{"formula": "P63/mmc Dy(10-11) on I-42d AgAlSe2(101)", "xc": "r²SCAN+rVV10", "remark": "this method failed a lab check: work of separation", "work of separation per unit area [J/m^2]": 2.33}
{"formula": "YPO₄(100)/NaYS₂(0001) stack", "xc": "r²SCAN+rVV10 with HSE06 band edges", "VBM of YPO₄ relative to NaYS₂ [eV]": -4.49, "CBM of YPO₄ relative to NaYS₂ [eV]": 0.201}
{"formula": "Al(100)/Nb₅N₆(0001), fit 4", "xc": "r²SCAN+rVV10", "work of separation per unit area [J/m^2]": 1.93, "shortest film–substrate distance [Å]": 2.72, "contact potential difference Φ(Al) − Φ(Nb₅N₆) [eV]": 0.841}
{"formula": "FeGa₃(001) covered by Au(100), fit 2", "xc": "r²SCAN+rVV10 with HSE06 band edges", "remark": "this method failed a lab check: a barrier's change between two metals on one substrate", "electron Schottky barrier [eV]": 0.368, "hole Schottky barrier [eV]": 0.553}
{"formula": "AuSn(0001)/V₂C(010)", "xc": "r²SCAN+rVV10", "work of separation per unit area [J/m^2]": 2.79, "shortest film–substrate distance [Å]": 2.16, "contact potential difference Φ(AuSn) − Φ(V₂C) [eV]": 0.607}
{"formula": "BaSe(100) covered by Ag(100)", "xc": "r²SCAN+rVV10 with HSE06 band edges", "remark": "this method failed a lab check: a barrier's change between two metals on one substrate", "electron Schottky barrier [eV]": 0.610, "hole Schottky barrier [eV]": 2.06}
{"formula": "Rh(001) on TiO2(110) (brookite structure)", "xc": "r²SCAN+rVV10", "remark": "this method failed a lab check: a work of adhesion's change between two substrates", "interface separation energy [J/m^2]": 1.65, "W_adh (upper limit 2 × metal surface energy) [J/m^2]": 1.65, "wetting angle θ [deg]": 118}
{"formula": "Fddd TiGe2(001) on P3221 SiO2(10-11), fit 2", "xc": "r²SCAN+rVV10 with HSE06 band edges", "remark": "this method failed a lab check: a barrier's change between two metals on one substrate", "electron Schottky barrier [eV]": 3.67, "hole Schottky barrier [eV]": 4.20}
{"formula": "AlInAs₂(112) [zincblende (110)] covered by Ti(0001), fit 3", "xc": "r²SCAN+rVV10 with HSE06 band edges", "remark": "this method failed a lab check: a barrier's change between two metals on one substrate", "electron Schottky barrier [eV]": 0.719, "hole Schottky barrier [eV]": 0.679}
{"formula": "MnCoGa", "sg": "P-3m1", "xc": "DFT (r2SCAN)", "shear modulus [GPa]": 65, "modulus of elasticity in tension [GPa]": 168}
{"formula": "Nd(0001)/InGaZnO₄(112̄0)", "xc": "r²SCAN+rVV10", "remark": "this method failed a lab check: work of separation", "work of separation per unit area [J/m^2]": 3.15}
{"formula": "RbSmS₂(101̄4)/PrBr₃(101̄0) stack", "xc": "r²SCAN+rVV10 with HSE06 band edges", "remark": "4f levels left out", "VBM of RbSmS₂ relative to PrBr₃ [eV]": 1.22, "CBM of RbSmS₂ relative to PrBr₃ [eV]": -3.2e-05}
{"formula": "MgAg(110)/GaAs(110)", "xc": "r²SCAN+rVV10", "remark": "this method failed a lab check: work of separation", "work of separation per unit area [J/m^2]": 1.29}
{"formula": "hexagonal Co(101̄1)/Ca₂Si(100)", "xc": "r²SCAN+rVV10", "shortest film–substrate distance [Å]": 2.29, "interface dipole barrier [eV]": 3.19}
{"formula": "Gd₂O₃(110)/CdZnTe₂(112) [zincblende (110)]", "xc": "r²SCAN+rVV10", "work of separation per unit area [J/m^2]": 0.588, "shortest film–substrate distance [Å]": 1.96, "interface dipole barrier [eV]": -1.75}
{"formula": "junction between GaAs and In₀.₅Al₀.₂₅Ga₀.₂₅P on a (001) AlP₀.₇₅Sb₀.₂₅ substrate", "xc": "HSE06+SOC", "CBM of In₀.₅Al₀.₂₅Ga₀.₂₅P relative to GaAs [eV]": 0.292, "VBM of GaAs relative to In₀.₅Al₀.₂₅Ga₀.₂₅P [eV]": 0.599, "computed bandgap of GaAs [eV]": 1.32, "computed bandgap of In₀.₅Al₀.₂₅Ga₀.₂₅P [eV]": 2.21}